First-principles data

Crystal, Theory, Remark, Thermochemical threshold at 0 K [eV]
the gas-phase dissociative ionization e⁻ + SiF3(OCH2CF3) → SiF2(OCH2CF3) + F⁺ + 2 e⁻, r²SCAN-D4//ωB97X-D3(BJ), not checked against measurements, 24.35
electron-attachment-induced cleavage of vapor-phase GaOF into neutral GaF and the atomic oxygen anion, ωB97M-V//ωB97X-D3(BJ), not checked against measurements, 1.16
gas-phase electron-impact dissociative ionization e + RuF(CO)3 → RuF(CO)2⁺ + CO + 2e, ωB97M-V//ωB97X-D3(BJ), not checked against measurements; a ground state's spin is unsure, 10.01
the gas-phase dissociative electron attachment e⁻ + BCl3(NMe3) → BCl2(NMe3)⁻ (as loosely held pieces) + Cl, B2GP-PLYP-D3(BJ)//ωB97X-D3(BJ), not checked against measurements, 4.92